Simulation summary

We ran DFT (r2SCAN) on the (112) surface of Zr2Cu2Si3 in P4/nmm (slab: large) and found that its hydrogen adsorption energy calculated with the r²SCAN functional is -0.85 eV.